Within DFT (PBEsol), orthorhombic Mo6Nb5Ti (001) (Immm) (t_film = 6.8 Å) is found to have an E_vac − E_F of 4.69 eV.
The (100) surface of Zr6PdIn (I4/mmm) (8.8 Å film) was studied in DFT (r2SCAN), where its mean nearest-neighbor separation equals 2.927 Å, its slab thickness between the outermost nuclei equals 7.032 Å and its shortest nearest-neighbor distance equals 2.816 Å.
Within r²SCAN+SOC, monoclinic AgNiLa2 (P21/m) is found to have a D(E) averaged from about 0.4 eV below to about 0.4 eV above E_F of 0.830 states/eV per atom.
Within DFT (r2SCAN), monoclinic ordered Hf0.5Zr0.5WC2 (010) (C2/m) (t_film = 6.3 Å) is found to have a mean nearest-neighbor separation of 2.083 Å, a slab thickness between the outermost nuclei of 4.768 Å and a shortest nearest-neighbor distance of 1.992 Å.
Within DFT (r2SCAN), neutral Vac_Ga in tetragonal GaCoV2 (P4/mmm) (calculated in a cell of 32 atoms) is found to have a D(E) averaged from about 0.4 eV below to about 0.4 eV above E_F of 1.052 states/eV per atom.
Within DFT (r2SCAN), monoclinic Sb3TeSe (P2/m) is found to have a D(E) averaged from about 0.4 eV below to about 0.4 eV above E_F of 0.420 states/eV per atom and a ΔE_mix vs. R-3m Sb3Te2 and R-3m Sb3Se2 of 2.076 meV per atom.
rhombohedral LaKSSe (R3m) was studied in hybrid DFT (HSE06), where its lattice parameter a equals 4.354 Å, its length of lattice vector c equals 22.51 Å, its density equals 3.897 g/cm^3, its mean nearest-neighbor separation equals 3.042 Å and its shortest nearest-neighbor distance equals 2.916 Å.
Within SG4, neutral Hf_Zr (15-fold site) in hexagonal Ga3Zr7Hf3Sb3 (P-62m) (supercell size: 32 atoms, reference: pure elements) (remark: doubtful: it includes the strain energy of another functional's geometry) is found to have a defect formation enthalpy ΔH_f of 0.29 eV.
Within DFT (r2SCAN), the (11-20) surface of WSiC2 (R3m) (4.6 Å film) is found to have a mean nearest-neighbor separation of 1.866 Å, a slab thickness between the outermost nuclei of 3.285 Å and a shortest nearest-neighbor distance of 1.795 Å.
Within DFT (LDA), a neutral Cu interstitial in Y5AgCu2 (I4/mcm) (32-atom cell, from the pure elements) (remark: doubtful: it includes the strain energy of another functional's geometry) is found to have a defect formation enthalpy ΔH_f of -0.18 eV.
Neutral H_i in orthorhombic Cd2KF5 (Immm) (supercell size: 32 atoms, reference: pure elements) was studied in DFT (r2SCAN), where its defect formation enthalpy ΔH_f equals 1.58 eV.
hexagonal Cu2Ta (11-20) (P6/mmm) (t_film = 6.3 Å) was studied in hybrid DFT (HSE06), where its computed bandgap energy equals 0.00 eV.
The (010) surface of Ca3Cu4Si2 (C2/m) (8.0 Å film) was studied in hybrid DFT (HSE06), where its computed bandgap energy equals 0.00 eV.
Within PBE0, a neutral O vacancy (next to 1 Ag, 1 Pd and 2 Sc) in Sc3PdAg3O8 (C2/m) (30-atom cell) is found to have a computed largest spacing between adjacent energy levels near the Fermi level of 2.691 eV and a computed gap between the highest occupied and lowest unoccupied levels of 2.691 eV.
CaSc2MoO6 (R3) was studied in r²SCAN+rVV10, where its max. atomic spin moment m_s equals 1.263 μB.
A neutral F vacancy in YGaF6 (Fm-3m) (32-atom cell, from the pure elements) was studied in vdW-DF2 (remark: doubtful: it includes the strain energy of another functional's geometry), where its defect formation enthalpy ΔH_f equals 5.88 eV.
orthorhombic ordered Cd0.5Hg0.5S (100) (Pna21) (t_film = 3.6 Å) was studied in DFT (LDA) (remark: doubtful: it includes the strain energy of another functional's geometry), where its surface energy per unit area equals 0.41 J m⁻².
Within TM, rhombohedral AlZnSbTe (11-20) (R3m) (t_film = 4.3 Å) is found to have a conduction band minimum below the vacuum level of 3.41 eV.
Within hybrid DFT (HSE06), Se substituting for O in CaAu2O4 (I41/a) (1 in 16) is found to have a lattice parameter a of 6.138 Å, a length of lattice vector c of 10.23 Å, a mean dopant–neighbour distance over the 2 closest atoms of 2.348 Å and an atomic volume change ΔΩ/Ω_0 of 5.670 %.
Within DFT (r2SCAN), WMoGe2 (P-6m2) is found to have a D(E) averaged from about 0.2 eV below to about 0.2 eV above E_F of 0.314 states/eV per atom and a ⟨v_F⟩ of 4.489 10⁵ m/s.
rhombohedral ZrTl2Br6 (R-3) was studied in r²SCAN+rVV10, where its formation energy per atom equals -1.57 eV per atom.
Within HSE06+D3, a 2D sheet of trigonal PdLi2Br6 (P-31m) (1L nanosheet) is found to have a conduction band minimum below the vacuum level of 5.53 eV.
Within DFT (r2SCAN), a neutral C vacancy in Hf4GaC2Se (P-6m2) (32-atom cell) is found to have a mean outward NN displacement Δr around the defect of 0.065 Å and a maximum host-atom displacement Δr_max of 0.081 Å.
Measurements on Ga0.75Al0.25As (alloy, F-43m) find a band gap of 1.81 eV (film, 300 K, direct, reflectivity). trigonal ordered Ga0.75Al0.25As (P3m1) was studied in GW (G₀W₀@r²SCAN), where its computed largest spacing between adjacent energy levels near the Fermi level equals 1.607 eV and its computed gap between the highest occupied and lowest unoccupied levels equals 1.607 eV.